Simulation summary

* Heusler ScCu2In, r2SCAN structure: r2SCAN + Boltzmann transport with a constant mean free path (remark: not checked against measurements) three-axis-averaged transverse orbital Δρ/ρ(0) at Bℓ = 100 T nm (ℓ the mean free path) 1.0 %, three-axis-averaged transverse orbital Δρ/ρ(0) at Bℓ = 1000 T nm (ℓ the mean free path) 44 %, longitudinal orbital MR ratio [ρ(B) − ρ(0)]/ρ(0) at Bℓ = 100 T nm, three-axis mean 0.56 %, longitudinal orbital MR ratio [ρ(B) − ρ(0)]/ρ(0) at Bℓ = 1000 T nm, three-axis mean 9.4 %